compound	symmetry	case	method	remark	result
monoclinic (P21/c) HfO2 with Gd on 3.12% of the cation sites, Sc on 3.12% of the cation sites and compensating vacancies on 1.56% of the O sites	-	stress-free, one quasi-random Hf30GdScO63 cell	r²SCAN+rVV10	-	mean static permittivity (at fixed strain) 17.1; lowest principal static permittivity (at fixed strain) 14.3; middle principal static permittivity (at fixed strain) 17.9; highest principal static permittivity (at fixed strain) 19.2
C2H6 adsorbed on bare α-Al2O3(0001)	-	coverage 0.73 per nm², intact	r²SCAN+rVV10	-	adsorption energy (negative if bound) -0.52 eV
rhombohedral TlMo6S8	R-3, no. 148	r²SCAN geometry	DFT (PBEsol)	-	product ρλ of resistivity and mean free path (constant mean free path, along a) 37.5 ×10⁻¹⁶ Ω m²; product ρλ of resistivity and mean free path (constant mean free path, along c) 42.2 ×10⁻¹⁶ Ω m²; product ρλ of resistivity and mean free path (constant mean free path, from the conductivity's mean over directions) 39.0 ×10⁻¹⁶ Ω m²
non-crystalline In–Ga–Zn oxide with [In]:[Ga]:[Zn] = 1:1:4	-	O atom (bonded to 2 In and 2 Zn at 1.94 to 2.63 Å), defect-free, melt-quenched sample 2	HSE06 on r²SCAN geometries	such values missed their lab check; a learned potential made the glass	quadrupole coupling C_Q of ¹⁷O 3.87 MHz
a-SiO2 (4.1 OH/nm²)	-	RuO4 adsorbed on a full inhibitor layer of butyltrihydroxysilane (bound by Si(nBu)(OH)3 + H* → SiC4H11O2* + H2O; 2.8 per nm²), less one molecule per cell,, 1.45 nm² periodic slab, gas held at 10 Pa	transition-state theory on rev-vdW-DF2//r²SCAN+rVV10	not checked against measurements; one patch of a glass that a learned potential made; the slab has a lower form; with estimated vibrations	log10 of the equilibrium fractional coverage by the intact molecule, ignoring reactions (250 °C) -7.2
amorphous TiO2 with 4.1 OH per nm²	-	MoF6 adsorbed, 1.46 nm² cell, gas at 10 Pa	transition-state theory on optB88-vdW//r²SCAN+rVV10	not checked against measurements; one patch of a glass that a learned potential made	log10 of the equilibrium fractional coverage by the intact molecule, ignoring reactions (250 °C) -7.7
Al-terminated RuAl(100) with one Ru atom 1.3 Å below the surface replaced by Ti	-	-	BEEF-vdW on rescaled rev-vdW-DF2 geometries	the same calculation in rev-vdW-DF2 missed its lab check on pure metals	substitution energy (Ti taken from solid Ti, Ru returned to solid Ru) 0.71 eV; segregation energy (from the like site 4.3 Å deep, negative if this site is favored) 0.76 eV
Pt(111) with 0.9×10¹⁴ Cl/cm² on its terrace	-	etch step *Pt + *Cl → PtCl(g) (the Pt is an adatom, and takes Cl from the terrace), in-plane supercell area: 1.07 nm2	r²SCAN+rVV10	its electronic state is in doubt; the open-shell product is less sure	zero-point correction to the reaction energy (to the separated products) -0.03 eV
the gas-phase dissociation Ga(OEt)2 → Ga(OEt) + OEt	-	-	ωB97M-V//ωB97X-D3(BJ)	not checked against measurements; a structure keeps a stray imaginary mode	bond dissociation energy at 0 K 1.38 eV
free-standing (01-11) film of 6 cation layers cut from hexagonal (P-3m1) La2O3	-	3.9 × 3.9 × 6.1 Å cell setting, 2×1 lateral supercell, uptake of 1 H2O per 55 Å² of each surface	r²SCAN+rVV10	not checked against measurements	energy relative to the bulk hexagonal (P-3m1) phase and free H2O at 0 K 122.3 meV per cation
homogeneous gas-phase protolytic reaction between Al(CH3)2Cl and HCOOH producing Al(HCOO)(CH3)2 and HCl	-	-	r²SCAN-D4//ωB97X-D3(BJ)	the same calculation in ωB97M-V missed its lab check on activation energies	activation enthalpy at 298 K (from separated reactants, singlet path) -22.8 kJ/mol
cubic Si (silicon)	Fd-3m, no. 227	As replacing Si at the coherent twin interface with (111) twin plane, +1 charge state, referenced to the corresponding site in the bulk	PBEsol on rescaled r²SCAN geometries (VASP)	not checked against measurements	site energy (1.2 Å from the fault's middle, in hexagonal stacking) -0.018 eV; site energy (2.0 Å from the fault's middle, in cubic stacking) 0.013 eV
the gas-phase reaction BiH2(hmds) → BiH + SiMe3(NHSiMe3)	-	hmds: bis(trimethylsilyl)amido	r²SCAN-D4//PBE0-D3(BJ)	not checked against measurements; spin-orbit coupling is treated only roughly	reaction enthalpy at 298 K -17.2 kJ/mol
wurtzite zinc oxide	P63mc, no. 186	Hf-for-Zn substitution, charge +2, atom: O with 1 Hf at 1.97 Å and 3 Zn at 2.08 Å, 2.0 Å from the defect	r²SCAN ΔSCF	such values missed their lab check	core-level O 1s binding-energy shift (relative to the perfect crystal) 1.60 eV; initial-state part of the O 1s shift (relative to the perfect crystal) 1.59 eV; final-state (screening) part of the O 1s shift (relative to the perfect crystal) 0.01 eV
Si32P4O74 model of phosphosilicate glass with one phosphorus atom per eight silicon atoms	-	reaction P=O + HF → P(F)-OH of one molecule with one P=O bond, at a 1.45 Å bond chosen as representative, where the P under attack has four O neighbors at 1.45, 1.57, 1.57 and 1.58 Å and the O of the double bond is bonded to 1 P	rev-vdW-DF2 on r²SCAN+rVV10 geometries	barely checked against measurements; the glass is a bond-switching model; probably about 0.2 eV too low, to judge by coupled cluster on molecules	transition-state energy (relative to the free gas and the empty glass) 0.52 eV; activation barrier (from the molecule's lowest state beside the bond) 1.18 eV
lone Cu atom adsorbed on Co(0001) with both in-plane lattice constants expanded by 3%	-	-	transition-state theory on RPBE	not checked against measurements; only a scale, as the barrier is under 3 kT	rate per path of hopping in the easiest direction (25 °C) 1.2e+11 s⁻¹; rate per path of hopping in the easiest direction (100 °C) 2e+11 s⁻¹; rate per path of hopping in the easiest direction (250 °C) 3.7e+11 s⁻¹; rate per path of hopping in the easiest direction (400 °C) 5.3e+11 s⁻¹